At the sX-LDA level, oxygen (space group P42/mnm) (under 4 GPa) shows a largest spin moment on one atom of 0.891 μB. According to PET-OMat-S (machine-learned potential), CoRhAl4 (space group Cmmm) has a lowest optical phonon at the zone centre (negative if imaginary) of -40.16 cm⁻¹. According to DFT (PBEsol), niobium monoselenide (space group P63/mmc) (in the unit cell of NbS) has a density of states within about 0.2 eV of the Fermi level of 0.605 states/eV per atom, a mean Fermi velocity of 5.585 10⁵ m/s, a shear modulus (Hill average) of 122.9 GPa, a Young's modulus (Hill average) of 323.6 GPa, an elastic constant C11 of 350.1 GPa and an elastic constant C12 of 227.0 GPa. According to r2SCAN meta-GGA, Mn2Ru5RhGa4 (space group Cm) (remark: not the ground state) has a computed band gap of 0.0 eV.